Calculated properties

Compound	Symmetry	Functional	Result
rhombohedral Cu2ZnAs2	R-3m	r2SCAN+rVV10	energy of formation -0.06 eV/atom
orthorhombic TiTa2ON4	Pmma	r2SCANh	net moment 0.00 μB/atom